Calculations on orthorhombic Ca2IrPdP2 (space group Pmc2_1, #26) with Ziman's formula (on r2SCAN's electron-phonon coupling, with PBEsol's spin-orbit correction) yield a phonon-limited TCR at room temperature (r2SCAN, including any SOC correction) of 0.367 % per K. Calculations on wurtzite-stannite Cu2HgSiSe4 with HSE06 hybrid DFT yield a calculated smallest direct gap of 1.05 eV. Calculations on monoclinic CuGe2As3 (space group Cc, #9) with r2SCAN+rVV10 yield a rigidity modulus of 43 GPa and a modulus of elasticity in tension of 109 GPa. Calculations on KNaMg2Si4O10F2 (space group C2/m) with r2SCAN's bands fitted to HSE06's (with spin-orbit coupling) yield a bandgap of the input band structure (HSE06 with SOC) of 7.28 eV.